Q: What does perturbation theory (r2SCAN) give for ordered Mg0.5Zn0.5S in Pna2_1 (temperature: 600, bands: hse06, carriers: holes, doping: 19)?
A: The high-frequency dielectric constant ε_∞ used in the AMSET calculation is 4.5.

Task: estimate the HSE06 result for CaSO3 in R-3 (temperature: 300).
Answer: component of the lattice thermal conductivity tensor along c at 300 K (DFT-HSE06, BTE) 2.34 W/(m K)

Q: What does HSE06 give for CdAlSbSe in R3m?
A: The calculated band gap is 1.2 eV.

Task: estimate the r²SCAN result for A15 Mo3Pt in Pm-3n.
Answer: RMS Fermi velocity v_F,rms 3.80 10⁵ m/s, plasma frequency for light polarized along a 4.82 eV, plasma energy along the b direction 4.82 eV and plasma frequency ω_p along c 4.82 eV

Task: estimate the r2SCAN+rVV10 result for NaY(SeO3)2 in Pna2_1.
Answer: formation energy from the elements -2.0 eV per atom

Q: What does Boltzmann equation in r2SCAN+rVV10 give for Sr3In2P4 in Pnnm?
A: The ratio of coherence conductivity κ_c to total lattice thermal conductivity κ_L at 300 K (BTE with the r2SCAN functional) is 4.43 %, the lattice thermal conductivity anisotropy ratio κ_max/κ_min at 300 K (BTE, r2SCAN) is 2.22, the smallest principal value of the lattice thermal conductivity tensor at 300 K from the Boltzmann transport equation with r²SCAN is 2.11 W/(m K), the mean fractional phonon linewidth at T = 300 K from r²SCAN Boltzmann transport calculations is 1.62 % and the Tr(κ_L)/3 at 300 K from DFT (r2SCAN) and the Boltzmann transport equation is 2.99 W/(m K).

Task: estimate the r²SCAN result for NbW7 in P4/mmm.
Answer: calculated band gap 0.0 eV

Task: estimate the HSE06, on the structure from r2SCAN+U result for natisite-type Li2VSiO5.
Answer: ion-clamped dielectric constant 3.19

Task: estimate the Boltzmann equation in r2SCAN, with Cd's mass set to 24.3 result for CdCN2 in R-3m (temperature: 300, mass of: Cd, mass: 24.3).
Answer: κ_l,avg (300 K, BTE, r2SCAN, mass of one element modified) 10.65 W/(m K), r2SCAN Boltzmann-transport lattice thermal conductivity κ_l along the best-conducting direction at 300 K after mass substitution on one element 13.91 W/(m K), κ_lat along the lowest-conductivity axis (T = 300 K, BTE, r²SCAN, mass of one atomic species changed) 9.02 W/(m K), ratio of κ_ph along the most conductive direction to that along the least conductive at 300 K with one element assigned a different mass (Boltzmann transport, r²SCAN meta-GGA) 1.54, isotopically pure average lattice thermal conductivity at 300 K (r2SCAN, BTE, one element's mass changed) 10.69 W/(m K) and mean fractional linewidth ⟨Γ/ω⟩ at T = 300 K from the phonon BTE (r2SCAN, one element assigned a different mass) 3.22 %

Q: What does r2SCAN+rVV10 give for HfSeS in P3m1?
A: The volumetric mass density is 6.74 g/cm^3, the decomposition energy ΔE_d (compound minus competing phases) is 2 meV atom⁻¹ and the atomisation energy per atom is 5.83 eV per atom.

Q: What does r2SCAN+D4 give for La2SeCl2 in R-3m?
A: The shear modulus is 12 GPa and the tensile modulus is 31 GPa.

Q: What does r²SCAN give for Dy3Pt5Ga6 in Pmmn?
A: The average volume per atom is 18 A^3/atom.

Task: estimate the r²SCAN result for the (001) Tl2Pd3Se4 surface in Fmmm.
Answer: surface energy per unit area 0.1 J m⁻²

Q: What does r²SCAN give for TiAu2 in I4/mmm?
A: The formation energy from the elements is -0.5 eV per atom.

Task: estimate the r2SCAN, of the electrons alone, at long wavelengths result for KC2O2N5 in P-1.
Answer: birefringence 0.267 and optical index n 1.636

Task: estimate the r²SCAN result for Rb2KAlF6 in Fm-3m.
Answer: average volume per atom 16 A^3/atom

Task: estimate the r2SCAN+rVV10 result for Cs2InBr5 in I4mm.
Answer: formation energy from the elements -1.6 eV per atom

Task: estimate the r²SCAN result for LiCaSb in Pnma.
Answer: formation energy from the elements -1.1 eV per atom

Q: What does r2SCAN+U give for β-VTeO4?
A: The lowest optic-mode frequency ω_opt,min is 56 cm⁻¹.

Q: What does r2SCAN+rVV10 give for MgSnSb2 in I-42d?
A: The average volume per atom is 34 A^3/atom.

Q: What does r²SCAN give for GdAu in Cmcm?
A: The shear modulus is 24 GPa and the tensile modulus is 65 GPa.

Experiment gives Mg(OH)F (phase not stated) a density of 2.743 g/cm³ (X-ray density, X-ray cell volume).
Task: estimate the HSE06 result for Mg(OH)F in Pnma.
Answer: calculated direct band gap 6.84 eV, volumetric mass density 2.75 g/cm^3 and decomposition energy ΔE_d (compound minus competing phases) -5 meV atom⁻¹

Task: estimate the HSE06 result for Hg2CdSe3 in Imm2 (temperature: 300).
Answer: component of the lattice thermal conductivity tensor along c at 300 K (DFT-HSE06, BTE) 1.11 W/(m K)

Q: What does r²SCAN give for the (111) surface of GeO2 in Pa-3?
A: The surface energy per unit area is 0.8 J m⁻².

Q: What does r2SCAN+rVV10, for the best-conducting or the mean polarisation give for Ag3BiTe4 in C2/m (remark: above a zero of ε1 at 1.56 eV that is too damped to count)?
A: The lowest plasmon energy ħω_p (highest-conductivity or averaged polarization) is 14.60 eV.

Q: What does r²SCAN give for Na2CN2 in I4/mmm?
A: The net spin moment is 0.0 μB per atom.

Q: What does HSE06 with spin-orbit coupling where it matters, averaged at 300 K, over all directions give for Zn2TiON2 in Cmc2_1?
A: The ⟨m_h*⟩ (HSE06) is 1.54 m_0.

Q: What does r²SCAN give for the (10-14) calcite-type TiBO3 surface in R-3c?
A: The surface energy per unit area is 1.0 J m⁻².

Task: estimate the r2SCAN+U result for MgFeBr4 in P-1.
Answer: maximum atomic magnetic moment μ_max 3.65 μ_B, saturation magnetization 0.00 T and energy by which FM order is favored over the best competing order -1 meV per magnetic atom

Q: What does r²SCAN give for ScSbS3 in P2_1/m?
A: The high-frequency dielectric constant ε_∞ (r2SCAN) is 8.16.

Task: estimate the anisotropic Eliashberg theory in r2SCAN result for Ti3Cu2 in P4/nmm (spin-orbit: if heavy).
Answer: superconducting transition temperature from anisotropic Eliashberg theory in r2SCAN, including any correction for spin-orbit coupling 0.0 K

Q: What does r²SCAN give for the (210) Rb4BaF5 surface in I4/m?
A: The E_vac − E_F is 1.9 eV.